Cs1 O6 Rb3 Se1 W1 in P3
functional: GGA-PBE
remark: doubtful: it includes the strain energy of another functional's geometry
enthalpy of mixing ΔH_mix from the P3 end members Cs4WSeO6 and Rb4WSeO6: 9.635 meV per atom